First-principles data

Formula; Symmetry; Theory; Remark; Enthalpy of formation [eV atom⁻¹]
orthorhombic Pb3SeO4I2; #38; SevenNet-0 (machine-learned potential); -; -0.97
trigonal Sn6S5Se; #164; MACE-MPA-0 (machine-learned potential); -; -0.41
InBAl2Sb4; I-4; DFT (LDA); doubtful: it includes the strain energy of another functional's geometry; 0.06
tetragonal CsCuC2; #123; RPA@r²SCAN; -; 0.18
monoclinic CaSe2; #15; DFT (LDA); -; -1.32
tetragonal K2TlVSe4; #121; AM05; doubtful: it includes the strain energy of another functional's geometry; -0.83
hexagonal Nb2CuC; #194; MS-B86bl; -; -0.24
tetragonal Fe8Co2SnGe; #139; r²SCAN+rVV10; doubtful: it includes the strain energy of another functional's geometry; 0.06